{"formula": "C16H17NO6", "sg": "#2", "xc": "r2SCAN+rVV10", "distance to the next valence band [eV]": 0.00}